When an atomically thin sheet of CdSnSe₂ is calculated with DFT (PBEsol) (remark: doubtful), the ionization potential is 5.45 eV. When an atomically thin sheet of GaTe (biaxial strain ε_∥ = +3%) is calculated with DFT (PBEsol), the ionization potential is 5.25 eV. When an atomically thin sheet of SnSe₂ is calculated with r2SCAN meta-GGA, the ionization potential is 6.39 eV. We ran rSCAN on an atomically thin sheet of ordered Hf₀.₅Zr₀.₅SeTe₀.₇₅S₀.₂₅ and found that its ionization potential is 5.30 eV. When an atomically thin sheet of ordered Hf₀.₄Zr₀.₂Ti₀.₄S₂ (-0.5% in-plane uniaxial strain perpendicular to the shortest lattice vector) is calculated with DFT (PBEsol), the ionization potential is 6.05 eV. We ran DFT (PBEsol) on an atomically thin sheet of GeSb₂Te₄ (-0.5% in-plane uniaxial strain perpendicular to the shortest lattice vector) (remark: doubtful) and found that its ionization potential is 4.50 eV. When an atomically thin sheet of InSe (+2% uniaxial strain along the shortest lattice vector) is calculated with rSCAN, the ionization potential is 5.65 eV. When an atomically thin sheet of ordered HfS₁.₅Se₀.₅ is calculated with r2SCAN meta-GGA, the ionization potential is 6.35 eV. We ran MS2 on a sheet of HfS2 (+1.5% biaxial strain in its plane) and found that its ionization potential is 6.78 eV. When an atomically thin sheet of ordered MgI₀.₅Br₁.₅ is calculated with DFT (PBEsol) (remark: doubtful), the ionization potential is 6.63 eV. When an atomically thin sheet of ScAsSe₂Te is calculated with MS2 (remark: doubtful), the ionization potential is 4.55 eV. When an atomically thin sheet of GaSbSTe₂ is calculated with DFT (PBEsol) (remark: doubtful), the ionization potential is 5.69 eV. When an atomically thin sheet of AlCuI₄ (biaxial strain ε_∥ = -0.5%) is calculated with PW91, the ionization potential is 4.82 eV. We ran DFT (PBE) on an atomically thin sheet of Sc₂SeTe₂ (-2.4% in-plane uniaxial strain perpendicular to the shortest lattice vector) (remark: doubtful) and found that its ionization potential is 5.25 eV. When a sheet of Pb2NBr is calculated with HSE06 hybrid DFT, the ionization potential is 6.13 eV. When a sheet of Al2SeS is calculated with r²SCAN+rVV10, the ionization potential is 6.21 eV. When an atomically thin sheet of NbNaCl₆ is calculated with DFT (PBEsol), the ionization potential is 7.65 eV. When an atomically thin sheet of BiLiBr₄ (biaxial strain ε_∥ = -0.5%) is calculated with HSE06 hybrid DFT, the ionization potential is 7.57 eV. We ran DFT-LDA on an atomically thin sheet of MoTe₂ and found that its ionization potential is 5.15 eV. We ran DFT-LDA on an atomically thin sheet of Sb₂S₃ and found that its ionization potential is 5.79 eV. We ran DFT (PBE) on a sheet of V2O5 (+0.75% biaxial strain in its plane) and found that its ionization potential is 8.72 eV. We ran DFT (PBEsol) on an atomically thin sheet of GeBiSbTe₄ and found that its ionization potential is 5.00 eV. We ran PBE+D4 on a sheet of InTe and found that its ionization potential is 5.08 eV. When an atomically thin sheet of ordered ScSbSe₀.₅STe₁.₅ is calculated with DFT-LDA, the ionization potential is 5.64 eV.